Computed values

Formula & Space group & System & Theory & Remark & Result \\
\hline
GePdS$_2$Te & C2/m, no. 12 & - & hybrid DFT (HSE06) & doubtful: it includes the strain energy of another functional's geometry & ΔH$_f$ -0.39 eV atom⁻¹ \\
Fe$_6$Ge$_6$Zr(10$\bar{1}$1) slab & P6/mmm, no. 191 & 11.3-Å-thick slab & DFT (r2SCAN) & not the ground state & near-Fermi-level density of states (DOS, window half-width ≈ 0.2 eV) 0.528 states/eV per atom; spin polarization near the Fermi level -19.05 %; max. atomic spin moment m$_s$ 2.872 μB \\
Cu$_3$Sn & I4/mmm, no. 139 & nickel-on-copper substitution ($\mathrm{Ni_{Cu}}$) (site 2 of 2), 1 of 24 replaced & DFT (r2SCAN) & - & substitutional energy -0.45 eV \\
CdK$_2$SiTe$_4$ & I$\bar{4}$2m, no. 121 & - & DFT-PBEsol & - & Debye temperature from elastic constants 154.5 K \\
SrIr2Ge2 & I4/mmm & Ru substituting for Ir, 1 in 10 & DFT (r2SCAN) & - & near-Fermi-level density of states (DOS, window half-width ≈ 0.4 eV) 0.270 states/eV per atom \\
BiNiZr & Cmcm, no. 63 & 2D form, 2-layer & r2SCAN+D3(BJ) & doubtful & cleaving energy 0.67 J/m² \\
La2Co3RuGe4 & C222 & - & DFT (r2SCAN) & - & near-Fermi-level density of states (DOS, window half-width ≈ 0.4 eV) 0.574 states/eV per atom; spin polarization near the Fermi level 7.44 %; max. atomic spin moment m$_s$ 0.903 μB \\
Al$_4$CuIr$_5$(1 1 0) slab & P4/mmm, no. 123 & 6.3-Å-thick slab & DFT (r2SCAN) & - & near-Fermi-level density of states (DOS, window half-width ≈ 0.2 eV) 0.686 states/eV per atom \\
Bi$_2$S$_4$Sb$_4$Te$_5$ & Cm, no. 8 & 2D form, 1-layer & optPBE-vdW & doubtful: it includes the strain energy of another functional's geometry & ΔH$_f$ -0.19 eV atom⁻¹ \\
BaO3 & Aea2 & (010) surface, 7.1 Å film & TASK & doubtful & calculated electronic band gap 4.06 eV \\
ordered Sn$_{0.1}$Si$_{0.9}$ & Cm, no. 8 & phosphorus-on-silicon substitution ($\mathrm{P_{Si}}$) (site 1 of 5), 1 of 27 replaced & r2SCAN+SOC & doubtful: it includes the strain energy of another functional's geometry & substitutional energy 0.41 eV \\
Fe2Ir & C2/m & - & DFT-PBEsol & doubtful: it relaxed to a cell whose proportions differ from the given one's by over 8% & polycrystalline longitudinal sound velocity 4.933 km s⁻¹; shear sound speed (polycrystalline) 2.866 km s⁻¹; Debye temperature from elastic constants 413.4 K \\
In4P3Sb & R3m & - & SCAN+rVV10 & doubtful: it includes the strain energy of another functional's geometry & ΔH$_f$ -0.23 eV atom⁻¹ \\
CuNi$_2$Sb & - & (110) slab, around 10 angstroms thick, outermost copper swapped out for gold & DFT-PBEsol & - & average nearest-neighbor distance 2.501 angstrom; separation of the outermost nuclei along the surface normal 9.000 angstrom; distance from a substituted site to the nearest host atom in the film 2.661 angstrom \\
TiW$_4$(1 1 0) slab & I4/m, no. 87 & 19.9-Å-thick slab & MS-PBEl & - & work function 3.99 eV \\
Cd4ZnTe5 & I-4 & neutral Zn interstitial, 30-atom cell & DFT-PBEsol & - & maximum change in position of a host atom 0.103 angstrom \\
AuIrTi$_4$(1 1 0) slab & P4/mmm, no. 123 & 8.6-Å-thick slab & PET-MAD-S 1.6 (machine-learned potential) & - & surface energy per unit area 2.14 J/m² \\
BaMoO$_8$V$_2$ & C2/m, no. 12 & - & BEEF-vdW & doubtful & max. atomic spin moment m$_s$ 1.238 μB \\
Al4AsSb3 & P3m1 & - & MACE-MPA-0 (machine-learned potential) & - & C44 23.30 GPa; Voigt-Reuss-Hill Poisson ratio ν$_{VRH}$ 0.298; estimated Vickers hardness (empirical correlation) 3.862 GPa; polycrystalline longitudinal sound velocity 4.698 km s⁻¹; shear sound speed (polycrystalline) 2.518 km s⁻¹; Debye temperature from elastic constants 275.0 K \\
CrNi$_4$(1 1 0) slab & I4/m, no. 87 & 11.7-Å-thick slab & DFT-PBEsol & - & calculated electronic band gap 0.00 eV \\
CaF2 & Fm-3m & (311) surface, 8.2 Å film & DFT (r2SCAN) & - & conduction band minimum below the vacuum level 1.05 eV \\
Fe2Co5Ni4Pd & C2/m & - & PET-OMat-S (machine-learned potential) & - & average volume per atom 11.4 Å³/atom \\
AlCsH$_2$(1 0 0) slab & Cmcm, no. 63 & 5.9-Å-thick slab & vdW-DF3-opt2 & - & ionization potential (IP) 1.94 eV \\
ordered Mn$_2$Ga$_{0.5}$Al$_{2.5}$ & C2/m, no. 12 & - & hybrid DFT (HSE06) & - & net spin moment 1.32 μ_B/atom \\
As$_6$BGaIn$_4$ & P1, no. 1 & neutral vacancy on the indium sublattice ($\mathrm{V_{In}}$) (site 3 of 4), 36-atom supercell, referenced to the pure elements & PET-OMAD-S (machine-learned potential) & - & defect formation energy 2.32 eV \\
CTaTi & R3m, no. 160 & tin-on-tantalum substitution ($\mathrm{Sn_{Ta}}$) (site 1 of 2), 1 of 8 replaced & DFT-PBEsol & - & substitutional energy 2.54 eV \\
Au3Ag2In & Pmmn & (100) surface, 4.8 Å film & HISS & - & calculated electronic band gap 0.00 eV \\
CoNi$_4$Pt$_4$ & I4/mmm, no. 139 & - & PBEsol+DMFT & - & maximum long-time d-shell magnetic moment in the paramagnetic phase 1.352 μB; maximum instantaneous local moment of a d shell 1.809 μB \\
B$_2$CoNb & Pnma, no. 62 & rhodium-on-cobalt substitution ($\mathrm{Rh_{Co}}$), 1 of 8 replaced & AM05 & doubtful: it includes the strain energy of another functional's geometry & substitutional energy 0.82 eV \\
Mg3Pd4Sb & R-3m & neutral Mg vacancy (14-fold site), 32-atom cell & DFT (r2SCAN) & - & average displacement of first-nearest-neighbor atoms away from the defect site -0.014 angstrom; maximum change in position of a host atom 0.053 angstrom \\
Al$_4$As$_5$In$_2$Sb & P3m1, no. 156 & tin-on-aluminum substitution ($\mathrm{Sn_{Al}}$) (site 2 of 4), 1 of 16 replaced & DFT (LDA) & doubtful: the moment doesn't fit the electron count, so bands are partly filled on this k-mesh & total spin moment m$_s$ of the cell 0.555 μB; max. atomic spin moment m$_s$ 0.130 μB \\
La$_6$NS$_2$Se$_3$(0 1 0) slab & C2/m, no. 12 & 6.1-Å-thick slab & DFT (r2SCAN) & - & average nearest-neighbor distance 2.778 angstrom; slab thickness between the outermost nuclei 4.415 angstrom; smallest interatomic separation 2.533 angstrom \\